r2SCAN gives PdGeSe (space group Pca2$_{1}$) an Im ε$_{inter}$ at ħω = 3 eV of 20 and an Im ε$_{inter}$ at ħω = 5 eV of 7.3. r2SCAN gives CoRb$_{4}$H$_{6}$ (space group Im$\bar{3}$m) an Im ε$_{inter}$ at ħω = 0.5 eV of 1.0, an Im ε$_{inter}$ at ħω = 0.75 eV of 1.2, an Im ε$_{inter}$ at ħω = 1 eV of 0.71, an Im ε$_{inter}$ at ħω = 1.25 eV of 0.58, an Im ε$_{inter}$ at ħω = 1.5 eV of 1.1 and an Im ε$_{inter}$ at ħω = 2 eV of 0.68. r2SCAN predicts that Zn$_{2}$Co$_{2}$La$_{5}$ (space group Cmce) has an Im ε$_{inter}$ at ħω = 3 eV of 12 and an Im ε$_{inter}$ at ħω = 5 eV of 5.6. r2SCAN predicts that Mg$_{3}$ScY$_{2}$ (space group P4/mmm) has an Im ε$_{inter}$ at ħω = 3 eV of 8.3 and an Im ε$_{inter}$ at ħω = 5 eV of 5.7. r2SCAN gives Al$_{9}$Cu$_{4}$Sc$_{11}$ (space group Cmmm) an Im ε$_{inter}$ at ħω = 0.5 eV of 56, an Im ε$_{inter}$ at ħω = 0.75 eV of 41, an Im ε$_{inter}$ at ħω = 1 eV of 31, an Im ε$_{inter}$ at ħω = 1.25 eV of 26, an Im ε$_{inter}$ at ħω = 1.5 eV of 27 and an Im ε$_{inter}$ at ħω = 2 eV of 22. r2SCAN predicts that AlCuCaGe$_{2}$ (space group I$\bar{4}$m2) has an Im ε$_{inter}$ at ħω = 0.5 eV of 23, an Im ε$_{inter}$ at ħω = 0.75 eV of 14, an Im ε$_{inter}$ at ħω = 1 eV of 16, an Im ε$_{inter}$ at ħω = 1.25 eV of 13, an Im ε$_{inter}$ at ħω = 1.5 eV of 14 and an Im ε$_{inter}$ at ħω = 2 eV of 21. r2SCAN gives Ba2Pd2Sn (space group Fdd2) an Im ε$_{inter}$ at ħω = 0.5 eV of 20, an Im ε$_{inter}$ at ħω = 0.75 eV of 26, an Im ε$_{inter}$ at ħω = 1 eV of 31, an Im ε$_{inter}$ at ħω = 1.25 eV of 32, an Im ε$_{inter}$ at ħω = 1.5 eV of 33 and an Im ε$_{inter}$ at ħω = 2 eV of 15. r2SCAN gives AuPt$_{2}$Sr$_{5}$ (space group I4/mcm) an Im ε$_{inter}$ at ħω = 3 eV of 4.9 and an Im ε$_{inter}$ at ħω = 5 eV of 4.4. r2SCAN predicts that InRuCoTa (space group F$\bar{4}$3m) has an Im ε$_{inter}$ at ħω = 0.5 eV of 31, an Im ε$_{inter}$ at ħω = 0.75 eV of 20, an Im ε$_{inter}$ at ħω = 1 eV of 11, an Im ε$_{inter}$ at ħω = 1.25 eV of 17, an Im ε$_{inter}$ at ħω = 1.5 eV of 17 and an Im ε$_{inter}$ at ħω = 2 eV of 17. r2SCAN gives Zr4CoAu (space group P4/mcc) an Im ε$_{inter}$ at ħω = 0.5 eV of 138, an Im ε$_{inter}$ at ħω = 0.75 eV of 78, an Im ε$_{inter}$ at ħω = 1 eV of 52, an Im ε$_{inter}$ at ħω = 1.25 eV of 42, an Im ε$_{inter}$ at ħω = 1.5 eV of 30 and an Im ε$_{inter}$ at ħω = 2 eV of 17. r2SCAN gives Sn$_{3}$Rh$_{4}$Sr$_{2}$ (space group Cmce) an Im ε$_{inter}$ at ħω = 3 eV of 9.2 and an Im ε$_{inter}$ at ħω = 5 eV of 6.5. r2SCAN gives CuIr$_{5}$Mg$_{6}$ (space group Cmmm) an Im ε$_{inter}$ at ħω = 0.5 eV of 94, an Im ε$_{inter}$ at ħω = 0.75 eV of 47, an Im ε$_{inter}$ at ħω = 1 eV of 29, an Im ε$_{inter}$ at ħω = 1.25 eV of 19, an Im ε$_{inter}$ at ħω = 1.5 eV of 17 and an Im ε$_{inter}$ at ħω = 2 eV of 14. r2SCAN predicts that Au$_{2}$Pd$_{3}$B (space group Immm) has an Im ε$_{inter}$ at ħω = 0.5 eV of 51, an Im ε$_{inter}$ at ħω = 0.75 eV of 53, an Im ε$_{inter}$ at ħω = 1 eV of 30, an Im ε$_{inter}$ at ħω = 1.25 eV of 21, an Im ε$_{inter}$ at ħω = 1.5 eV of 15 and an Im ε$_{inter}$ at ħω = 2 eV of 13. r2SCAN predicts that AlHf$_{3}$B$_{8}$ (space group P6/mmm) has an Im ε$_{inter}$ at ħω = 3 eV of 14 and an Im ε$_{inter}$ at ħω = 5 eV of 9.7. r2SCAN predicts that Zn$_{3}$AuY (space group Cmcm) has an Im ε$_{inter}$ at ħω = 0.5 eV of 109, an Im ε$_{inter}$ at ħω = 0.75 eV of 54, an Im ε$_{inter}$ at ħω = 1 eV of 28, an Im ε$_{inter}$ at ħω = 1.25 eV of 17, an Im ε$_{inter}$ at ħω = 1.5 eV of 15 and an Im ε$_{inter}$ at ħω = 2 eV of 7.6. r2SCAN gives Ni6In2AlSn3 (space group Pmm2) an Im ε$_{inter}$ at ħω = 0.5 eV of 43, an Im ε$_{inter}$ at ħω = 0.75 eV of 35, an Im ε$_{inter}$ at ħω = 1 eV of 29, an Im ε$_{inter}$ at ħω = 1.25 eV of 32, an Im ε$_{inter}$ at ħω = 1.5 eV of 24 and an Im ε$_{inter}$ at ħω = 2 eV of 11.